Simulation summary

## B2 RuSi
MS0 results
density of states N(E) averaged over approximately E_F ± 0.4 eV: 0.135 states/eV per atom

## monoclinic La3Lu2S3Se3Y in Cm
DFT-PBEsol results
density of states N(E) averaged over approximately E_F ± 0.4 eV: 0.456 states/eV per atom
Voigt–Reuss–Hill shear modulus: 43.06 GPa
modulus of elasticity (Hill average): 111.1 GPa
highest Γ-point phonon frequency of the simulation cell: 300.9 cm⁻¹
E_mix (ref. LaYSeS and LaLuSeS, both R3m): 1.250 meV atom⁻¹
polycrystalline Poisson's ratio ν (Hill average): 0.290

## AlB2-type HfB2 in P6/mmm
DFT (r2SCAN) results
density of states N(E) averaged over approximately E_F ± 0.4 eV: 0.093 states/eV per atom
ħω_p (directional average): 4.828 eV
in-plane Drude plasma frequency: 4.907 eV
intraband plasma frequency ω_p (E ∥ c): 4.668 eV
directionally averaged resistivity–mean free path product: 21.73 10⁻¹⁶ Ω m²
basal-plane ρλ: 21.07 10⁻¹⁶ Ω m²

## rhombohedral OTi3 in R-3c
MS0 results
density of states N(E) averaged over approximately E_F ± 0.4 eV: 0.677 states/eV per atom

## rhombohedral CoO12Sc6 in R-3
DFT (r2SCAN) results
density of states N(E) averaged over approximately E_F ± 0.4 eV: 0.368 states/eV per atom
spin polarization ratio near the Fermi energy: -68.17 %
largest local magnetic moment (spin contribution): 1.804 μB

## orthorhombic MoS8TiW2 in Pmm2
r²SCAN+rVV10 results
density of states N(E) averaged over approximately E_F ± 0.4 eV: 0.252 states/eV per atom

## orthorhombic Co6CrMo2Zn3 in Cmmm
hybrid DFT (HSE06) results
density of states N(E) averaged over approximately E_F ± 0.4 eV: 0.473 states/eV per atom

## orthorhombic Ni2Pt3RuW2 in Fmmm
optB86b-vdW results
density of states N(E) averaged over approximately E_F ± 0.4 eV: 1.072 states/eV per atom

## orthorhombic Mo3V2 in Fmmm
DFT (r2SCAN) results
density of states N(E) averaged over approximately E_F ± 0.4 eV: 0.630 states/eV per atom
highest Γ-point phonon frequency of the simulation cell: 307.7 cm⁻¹

## cubic CrV3 in Fm-3m
WC results
density of states N(E) averaged over approximately E_F ± 0.4 eV: 1.391 states/eV per atom

## Pt10PbGe in P-1
AM05 results
density of states N(E) averaged over approximately E_F ± 0.4 eV: 0.783 states/eV per atom

## orthorhombic Cu3Ir6MgZn2 in Cmm2
SOGGA results
density of states N(E) averaged over approximately E_F ± 0.4 eV: 0.708 states/eV per atom
E_mix (ref. Ir2CuZn and Ir2CuMg, both P4mm): -6.922 meV atom⁻¹